RPBE-D3//r2SCAN+rVV10 gives Si2Cl6 on hydroxylated α-quartz SiO2(0001) with 9.7 geminal (Q2) silanols per nm² (coverage 0.70 per nm², intact) (remark: the same calculation in r2SCAN+rVV10 missed its lab check) an adsorption energy (negative if bound) of -0.42 eV.